Calculated properties

amorphous HfO<sub>2</sub> with a surface OH density of 6.7 nm⁻², surface Hf atom (bonded to 6 O, and to N of the adsorbate; 3.0 Å below the adsorbate-free surface's top heavy atom) beside the adsorbed product of the step O-H* + ZrCp(NMe2)3 → O-Zr(C5H5)(NMe2)2* + HNMe2, surface coverage 0.84 nm⁻² by r2SCAN+rVV10 (remark: one small patch, and a learned potential made the glass; the product may have lower forms) => shortest bond length Hf-O 2.07 Å, longest bond length Hf-O 2.29 Å, bond length Hf-N (to the adsorbate) 2.32 Å